DFT results

With r2SCAN+rVV10, we obtain for Zn(IO3)(NO3) (space group P3) an energy of formation of -0.63 eV/atom.
Calculations on Y2(CO3)2(SO4) (space group P21212) with DFT (r2SCAN) yield an energy of formation of -2.35 eV/atom.
With DFT (r2SCAN), we obtain for Na4LiIO6 (space group C2/m, monoclinic) an energy of formation of -1.50 eV/atom.
Calculations on TaIrGe (space group F-43m) with DFT-PBE yield an energy of formation of -0.59 eV/atom.
With hybrid DFT (HSE06), we obtain for In2AsSeBr (space group Pmn2_1, orthorhombic) an energy of formation of -0.61 eV/atom.
With DFT (r2SCAN), we obtain for AgAlSe2 (space group P-4m2, tetragonal) an energy of formation of -0.70 eV/atom.
Calculations on YNiRh2Si2 (space group Imma) with r2SCAN+rVV10 yield an energy of formation of -1.01 eV/atom.
With DFT (r2SCAN), we obtain for Ag4TeSe3S4 (space group P1, triclinic) an energy of formation of -0.03 eV/atom.
Calculations on Cs2GeI2Cl2 (space group Fmm2, orthorhombic) with r2SCAN+rVV10 yield an energy of formation of -1.51 eV/atom.
With DFT (r2SCAN), we obtain for Rb2Li2HfSe4 (space group P42/mcm) an energy of formation of -1.51 eV/atom.
Calculations on Hf3Nb2Si3 (space group P63/mcm) with DFT (r2SCAN) yield an energy of formation of -0.82 eV/atom.
With DFT (r2SCAN), we obtain for Cs2PbGeCl6 (space group Pc, monoclinic) an energy of formation of -1.64 eV/atom.
With r2SCAN+rVV10, we obtain for CsRbCl2 (space group P4/mmm, tetragonal) an energy of formation of -2.31 eV/atom.
Calculations on BiCdO2I (space group P2_1/m, monoclinic) with r2SCAN+D4 yield an energy of formation of -1.19 eV/atom.
Calculations on ScTiP2 (space group R-3m, rhombohedral) with r2SCAN+rVV10 yield an energy of formation of -1.47 eV/atom.
With r2SCAN+rVV10, we obtain for LuCuCd2Se4 (space group P3m1, trigonal) an energy of formation of -1.01 eV/atom.
With DFT (r2SCAN), we obtain for GdGeSbO6 (space group P312, trigonal) an energy of formation of -2.33 eV/atom.
Calculations on Hg2MoTe2O8 (space group C2/c, monoclinic) with hybrid DFT (HSE06) yield an energy of formation of -1.09 eV/atom.
In experiments on ZrH2 (I4/mmm), the formation enthalpy is -40.5 kcal/mol (298 K, decomposition pressures). Calculations on ZrH2 (space group R-3m, rhombohedral) with DFT (r2SCAN) yield an energy of formation of -0.63 eV/atom.
Calculations on BaHgTiSe4 (space group Ama2) with DFT (r2SCAN) yield an energy of formation of -1.31 eV/atom.
With DFT (r2SCAN), we obtain for Ta4SiP (space group P4/mcc, tetragonal) an energy of formation of -0.65 eV/atom.
Calculations on ScCoAl5 (space group P4/mmm, tetragonal) with DFT (r2SCAN) yield an energy of formation of -0.48 eV/atom.
Calculations on Nb3Te4 (space group P6_3/m, hexagonal) with r2SCAN+rVV10 yield an energy of formation of -0.56 eV/atom.
Calculations on Rb2AgBr3 (space group Pnma) with r2SCAN+rVV10 yield an energy of formation of -1.48 eV/atom.
Calculations on CaY5As4 (space group R-3m, rhombohedral) with DFT (r2SCAN) yield an energy of formation of -1.40 eV/atom.
With DFT-PBE, we obtain for NaZrS2 (space group P63/mmc) an energy of formation of -1.51 eV/atom.
With r2SCAN+rVV10, we obtain for AcGaF6 (space group R-3, rhombohedral) an energy of formation of -3.80 eV/atom.
Calculations on Pd2TeCl2 (space group Ibam, orthorhombic) with r2SCAN+rVV10 yield an energy of formation of -0.55 eV/atom.
Calculations on Sc4Re5Al3 (space group P-6m2, hexagonal) with DFT (r2SCAN) yield an energy of formation of -0.45 eV/atom.
Calculations on NaIn(CO3)2 (space group Pbcn, orthorhombic) with hybrid DFT (HSE06) yield an energy of formation of -1.61 eV/atom.
Calculations on Ru3OsSi4 (space group R-3m, rhombohedral) with DFT (r2SCAN) yield an energy of formation of -0.57 eV/atom.
Calculations on BeP2O6 (space group P4_32_12, tetragonal) with r2SCAN+rVV10 yield an energy of formation of -2.52 eV/atom.